According to r²SCAN, P on Si's site near the interface of SiO2 on the polar faces of 4H-SiC (3.2 Å into the 4H-SiC from interface 1, the Si face, (0001), of 4H-SiC against SiO2) (remark: one site in one model; one charge is only metastable; the same calculation in HSE06 missed its lab check) has a (+1/0) charge transition level above the VBM of 4H-SiC of 2.93 eV and a (0/-1) charge transition level above the VBM of 4H-SiC of 3.02 eV.